First-principles data

At the harmonic transition-state theory on rev-vdW-DF2 level, the surface reaction MoF(ads) + H(ads) → Mo(ads) + HF(ads) on Mo(321) (remark: this method missed its lab check on barriers) shows a log10 of the forward rate constant in site⁻¹ s⁻¹ at 200 °C and unit coverages of -9.8, a log10 of the forward rate constant in site⁻¹ s⁻¹ at 300 °C and unit coverages of -5.8, a log10 of the forward rate constant in site⁻¹ s⁻¹ at 400 °C and unit coverages of -2.9 and a log10 kb (s⁻¹ per site, unit coverages) at 300 °C of 11.1.